First-principles data

Compound; Space group; Case; Method; Remark; Result
4H-silicon carbide; #186; pair made of S substituting for C and a N interstitial defect, h configuration on the C sublattice, M(q = +1) = 0 μ_B, M(q = 0) = 1 μ_B, with the q = 0 state metastable; HISS + one-dimensional multiphonon theory with HSE06 coupling; "one charge is never the lowest (negative U); from an extrapolated curve; near or past the s-wave limit, so it only shows fast capture; such values missed their lab check badly, and real capture can be far faster"; electron trapping cross-section at room temperature, direct multiphonon mechanism, trap charge +1 before capture 2.6e-13 cm²
a-Ga2O3; -; O atom (neighbours Ga at 1.80 Å (which has 4 O), Ga at 1.96 Å (5 O), Ga at 1.98 Å (5 O)), defect-free, quenched sample 7, rearranged to a lower-energy structure, broadened by 1 eV, energy axis aligned to the experimental ZnO peak; r²SCAN with a full core hole; "such values missed their lab check; a learned potential made the glass"; "oxygen K-edge XAS onset (0.25 Mb cross-section threshold) 532.93 eV; intensity-weighted mean energy of the O K-edge absorption (528–548 eV) 538.82 eV; O K-edge XAS peak position (1st of 2 peaks) 534.5 eV; position of the 2nd of 2 oxygen K-edge absorption peaks 542.6 eV"
reaction Si2Cl6* → 2 SiCl3* on Si-terminated tetragonal MoSi2(112) precovered with 4.8 Br per nm²; -; 1.24 nm² surface supercell; rev-vdW-DF2; "this method missed its lab check on clean surfaces' barriers; the surface itself rearranges; the layer rearranges into a higher form than its reference, and a lower one may exist; the barrier may be too low, as DFT didn't follow the whole path; DFT didn't follow the whole path"; "activation energy from the adsorbed reactant 2.22 eV; transition-state energy referenced to the vapour-phase reactant 1.84 eV"
HfZrO4 (HZO); #7; pair made of F substituting for O and W substituting for Hf, polar orthorhombic phase, Hf and Zr in alternate (001) planes, charge 0, spin 3/2, on the O site with 2 Hf and 1 Zr at a mean 2.11 Å, about C1 symmetry, nucleus: W with 5 O at 2.04 to 2.16 Å and 1 F at 2.20 Å, part of the defect and with the most spin; PBEsol on HSE06 geometries; "transition-metal guests' couplings missed their lab check; much of the isotropic part may be the PAW potential's error; the PAW potential made test molecules' isotropic parts too large; the orbital term is left out, and may be large; the isotropic part lacks core polarization"; A_iso(¹⁸³W) -71.4 MHz
C-type yttrium oxide; -; pair made of F substituting for O and Hf substituting for Y, charge -2, spin 1, on the Y site with 6 O at a mean 2.28 Å, about C1 symmetry, nucleus: Y with 6 O at 2.23 to 2.39 Å, 3.8 Å from the atom with the most spin; PBEsol on HSE06 geometries; -; net spin within the atom's Voronoi cell 0.132 electrons
monoclinic hafnium oxide; #14; pair made of N substituting for O and an O vacancy defect, first O site 4-coordinate by Hf, mean 2.20 Å, second O site 3-coordinate by Hf, mean 2.08 Å, spin-only moments 1 μB (charge 0) and 0 μB (charge -1), charge -1 in a higher-lying local minimum; r2SCAN; such barriers missed their lab check, and real ones can be far lower; "classical electron trapping barrier from configuration-coordinate potential energy curves, defect charge 0 before capture 0.00 eV; Marcus barrier height for electron trapping at the defect with charge 0 0.00 eV"
corundum (alumina); -; pair made of N substituting for O and a Cu interstitial defect, charge +3, spin 3/2, about C1 symmetry, nucleus: Cu with 5 O at 1.91 to 1.98 Å, 1 N at 1.93 Å and 1 Al at 2.28 Å, part of the defect, 1.93 Å from the atom with the most spin; r²SCAN on HSE06 geometries; not checked against measurements; ⁶³Cu NQCC (eQV_zz/h) 29.6 MHz
amorphous 2:1:1 indium-gallium-zinc oxide; -; "O atom (of a hydroxyl; neighbours Zn at 2.04 Å (which has 4 O), In at 2.19 Å (5 O), In at 2.48 Å (6 O); H at 0.981 Å; 0.98 Å from the defect) at interstitial H (charge -1; as a hydroxyl; nearest metals Zn at 2.6 Å, In at 2.7 Å, In at 3.0 Å, In at 3.1 Å and In at 3.1 Å)"; r2SCAN; "such values missed their lab check; a learned potential made the glass; metals trap two of the electrons, and in HSE06 such forms are almost never as stable as charge +1; includes a lasting rearrangement of the glass"; "¹⁷O QCC (C_Q) -5.38 MHz; electric-field-gradient (EFG) asymmetry η 0.35"
reaction AlH3(N(CH3)3)* → AlH3* + N(CH3)3* on Al/Ni-terminated NiAl(110) precovered with 3.0 (EtCp) per nm²; -; 1.64 nm² surface supercell; RPBE//rev-vdW-DF2; "the layer rearranges into a higher form than its reference, and a lower one may exist; any barrier to entering the layer is left out; only an estimate, as no saddle converged"; transition-state energy referenced to the vapour-phase reactant 0.89 eV
reaction Pt(CH3)2(CO)2* → Pt(CH3)(CO)2* + CH3* on Si-terminated PtSi(011) (axes b < a < c) precovered with 5.7 Cl per nm²; -; 1.58 nm² surface supercell; harmonic transition-state theory on RPBE//rev-vdW-DF2; may be too fast, as any rise to the separated fragments isn't counted; base-10 logarithm of the reaction probability per incident gas molecule at 300 °C, if not blocked by the layer -36.9
BN (boron nitride); #194; layered hexagonal polymorph, sheared along [-12-10] on (10-10) planes, other stresses relaxed; optB88-vdW; -; true shear stress τ at γ = 1.4% 4.78 GPa
TaN(100) (cubic, clean, distorted); -; N atom (bonded to N, and to 2 Ta of the surface) of intact adsorbed N2, adsorbed at a surface density of 0.65 × 10¹⁴ per cm²; PBEsol ΔSCF on r²SCAN+rVV10 geometries; "its lab check passed, but had no case like this; the thin slab distorts; the surface is metastable, as it has a lower form; the slab is probably too thin, so it may be 0.4 eV off"; "N 1s core-level binding energy relative to EF (calibrated against one experimental peak) 398.94 eV; N 1s relative binding energy (substrate line set to zero) 0.30 eV"